DFT results

formula & system & functional & remark & mean harmonic wavenumber weighted by IR intensity [1/cm] \\
\hline
(101) face of α-cristobalite SiO$_2$ bearing 2.4 –OSi(CH3)3 and 2.4 –OH groups per square nanometer & band of the rock of CH3 bonded to Si (mixed with the antisymmetric Si-C stretch of CH3 bonded to Si; motion of the slab's own bonds; the 2nd highest in wavenumber of 3 such; 6 modes per cell) at the reacting site after the step O-H* + SiMe3(NMe2) → O-SiMe3* + HNMe2, 1.6 nm² cell & DFT-PBEsol & such values missed their lab check in r2SCAN+rVV10; one of several forms of this termination; the product may have lower forms; less sure, as it couples to atoms that were held & 753 \\